Within r2SCAN+U+rVV10, MnInCl3 (manganese indium chloride) (C2/m) is found to have a mh* (∥ b) of 1.9 m₀, a hole band mass in a direction inclined at 7° to [100] of 9.4 m₀ and a mh at 7° to the (001) plane normal of 25 m₀.
C30H32N6NiO4P2S4 (P-1) was studied in r2SCAN+rVV10, where its mh* (∥ a) equals 4.8 m₀.
Within r2SCAN+rVV10, CsAgThS3 (cesium silver thorium sulfide) (Cmcm) is found to have a mh* (∥ a) of 0.99 m₀, a c-axis hole effective mass of 1.4 m₀ and a mh* (∥ b) of 3.0 m₀.
Within r²SCAN, Ba2PbWO6 (barium lead tungsten oxide) (C2/m) is found to have a hole eff. mass (6° from c) of 0.43 m₀, an effective hole mass along a direction tilted 6° from the normal to the b–c plane of 0.48 m₀ and a mh* (∥ b) of 0.58 m₀.
layered lithium cobalt oxide was studied in r2SCAN+U, where its hole effective mass in the ab plane equals 3.3 m₀ and its c-axis hole effective mass equals 3.9 m₀.
O12Sc2Se4Sr (P-1) was studied in r²SCAN, where its hole effective mass at 16° from [1−10] equals 1.5 m₀, its hole effective mass at 15° from [10−1] equals 3.2 m₀ and its hole effective mass at 21° from [110] equals 5.9 m₀.
barium oxychloride (P63mc) was studied in r2SCAN+rVV10, where its hole effective mass in the ab plane equals 9.8 m₀ and its c-axis hole effective mass equals 16 m₀.
Within r2SCAN+rVV10, rhodium(III) iodide (R-3) is found to have a hole effective mass in the ab plane of 1.9 m₀ and a c-axis hole effective mass of 3.7 m₀.
CuHgSI (Pna21) was studied in r2SCAN+rVV10, where its mh* (∥ a) equals 0.75 m₀, its mh* (∥ b) equals 1.9 m₀ and its c-axis hole effective mass equals 3.0 m₀.
Within r²SCAN, KCeNiS3 (potassium cerium nickel sulfide) (Cmcm) is found to have a mh* (∥ a) of 1.8 m₀ and a c-axis hole effective mass of 9.0 m₀.
Rb3In3RuO8 (rubidium indium ruthenium oxide) (R-3m) was studied in r²SCAN, where its hole effective mass in the ab plane equals 10 m₀.
Cs2TiW3O12 (cesium titanium tungsten oxide) (R-3m) was studied in r²SCAN, where its hole effective mass in the ab plane equals 3.5 m₀ and its c-axis hole effective mass equals 1.7 m₀.
Within r2SCAN+rVV10, Ag2GeMgSe4 (I-4) is found to have a hole effective mass in the ab plane of 1.2 m₀ and a c-axis hole effective mass of 0.64 m₀.
Within r²SCAN, Ba2TaN3 (barium tantalum nitride) (Cmcm) is found to have a mh* (∥ a) of 2.0 m₀, a c-axis hole effective mass of 5.9 m₀ and a mh* (∥ b) of 10 m₀.
Within r²SCAN, BaO17Sc4Si5 (P21/m) is found to have a hole band mass in a direction inclined at 5° to [100] of 9.0 m₀, a mh* (∥ b) of 15 m₀ and a mh at 5° to the (001) plane normal of 22 m₀.
C13H19F2NO5 (P-1) was studied in r2SCAN+rVV10, where its mh at 3° to the (001) plane normal equals 13 m₀.
C7H3NO4Pb (P21/c) was studied in r2SCAN+rVV10, where its mh* (∥ b) equals 3.2 m₀ and its mh* (∥ a) equals 6.6 m₀.
Br5ClCs2Sn (I4mm) was studied in r2SCAN+rVV10, where its hole effective mass in the ab plane equals 0.96 m₀.
Within r2SCAN+rVV10, HSiTe (C2/m) is found to have a hole eff. mass (2° from c) of 0.54 m₀, an effective hole mass along a direction tilted 2° from the normal to the b–c plane of 1.0 m₀ and a mh* (∥ b) of 2.1 m₀.
Ba3Cl3F6In (P63/m) was studied in r²SCAN, where its c-axis hole effective mass equals 0.80 m₀.
Within r2SCAN+rVV10, Ba2Cu2NpSe5 (C2/m) is found to have a mh* (∥ b) of 0.70 m₀, a hole band mass in a direction inclined at 3° to [100] of 1.4 m₀ and a mh at 3° to the (001) plane normal of 7.6 m₀.
AgNbS4 (P1) was studied in r²SCAN, where its hole band mass in a direction inclined at 16° to [100] equals 0.80 m₀, its hole effective mass at 17° from [111] equals 1.8 m₀ and its hole effective mass at 3° from [01−1] equals 4.7 m₀.
Within r2SCAN+rVV10, CsPS5Ti (P-1) is found to have a hole band mass in a direction inclined at 18° to [100] of 2.3 m₀, a hole effective mass at 17° from the normal to the ac plane of 2.8 m₀ and a hole effective mass at 22° from [1−11] of 4.6 m₀.
Na2MnTiF8 (sodium manganese titanium fluoride) (Cmmm) was studied in r2SCAN+U, where its c-axis hole effective mass equals 1.5 m₀ and its mh* (∥ a) equals 2.5 m₀.
Rb3YSc2Te6 (rubidium yttrium scandium telluride) (C2/m) was studied in r2SCAN+rVV10, where its mh* (∥ a) equals 0.34 m₀, its mh* (∥ b) equals 0.34 m₀ and its out-of-plane hole effective mass (⊥ ab) equals 2.9 m₀.
Within r²SCAN, CsBa2NpO5 (Immm) is found to have a mh* (∥ b) of 16 m₀.
Within r2SCAN+U+rVV10, SrPbMn2Cl8 (I-4m2) is found to have a hole effective mass in the ab plane of 0.76 m₀.
Within r2SCAN+rVV10, MnSb4Se7 (Cm) is found to have a mh* (∥ b) of 0.26 m₀, a hole band mass in a direction inclined at 4° to [100] of 0.32 m₀ and a mh at 4° to the (001) plane normal of 3.7 m₀.
C18H13N3O3 (P-1) was studied in r2SCAN+rVV10, where its hole effective mass at 6° from [101] equals 1.1 m₀, its hole band mass in a direction inclined at 26° to [100] equals 3.8 m₀ and its hole effective mass at 8° from the normal to the ac plane equals 42 m₀.
CsCuInBr6 (cesium copper indium bromide) (P1) was studied in r2SCAN+rVV10, where its hole effective mass at 7° from [1−10] equals 4.3 m₀, its hole effective mass at 10° from [110] equals 12 m₀ and its mh at 7° to the (001) plane normal equals 17 m₀.
Within r²SCAN, Zr2Ni2AlBi (I-42d) is found to have a hole effective mass in the ab plane of 1.8 m₀ and a c-axis hole effective mass of 3.0 m₀.
Within r2SCAN+rVV10, Ag3At2Cl (Imm2) is found to have a c-axis hole effective mass of 0.30 m₀, a mh* (∥ b) of 0.84 m₀ and a mh* (∥ a) of 2.0 m₀.